First-principles data

r²SCAN predicts that Ca2ZrSnS6 in P21/c (+0.8% biaxial strain in the (001) plane) has a directionally averaged hole effective mass (harmonic mean) of 0.613 m_e, an energy relative to the unstrained structure of 1.188 meV atom⁻¹ and a mean in-plane normal stress in the tension-positive convention of 1.128 GPa.